[GGA-PBEsol] Mn adatom on Nb(110) (remark: the same calculation in r2SCAN+rVV10 missed its lab check on metal adatoms): Ead, free-atom reference (negative for exothermic adsorption) = -3.424 eV
[r2SCAN+rVV10] a single Pt adatom on Ru(0001) under 1.5% of biaxial compression (remark: this method missed its lab check on metal adatoms): Ead, free-atom reference (negative for exothermic adsorption) = -5.511 eV
[GGA-PBEsol] Ni adatom on Ag(100) (remark: the same calculation in r2SCAN+rVV10 missed its lab check on metal adatoms): Ead, free-atom reference (negative for exothermic adsorption) = -3.555 eV
[r2SCAN+rVV10] a single Sn adatom on Ir(100) (remark: this method missed its lab check on metal adatoms): Ead, free-atom reference (negative for exothermic adsorption) = -5.974 eV
[r2SCAN+rVV10] adsorbed Al monomer on Ti(0001) stretched biaxially by 1.5% (remark: this method missed its lab check on metal adatoms): Ead, free-atom reference (negative for exothermic adsorption) = -3.600 eV
[rev-vdW-DF2] Nb monomer on bare TiC(100) (remark: the same calculation in r2SCAN+rVV10 missed its lab check on metal adatoms): Ead, free-atom reference (negative for exothermic adsorption) = -5.149 eV
[GGA-PBEsol] isolated W adatom on 2 ML of pseudomorphic Ir on Rh(111) (remark: the same calculation in r2SCAN+rVV10 missed its lab check on metal adatoms; the added element's arrangement is assumed): Ead, free-atom reference (negative for exothermic adsorption) = -7.459 eV
[RPBE] Zn adatom on Al(111) (remark: the same calculation in r2SCAN+rVV10 missed its lab check on metal adatoms): Ead, free-atom reference (negative for exothermic adsorption) = -0.420 eV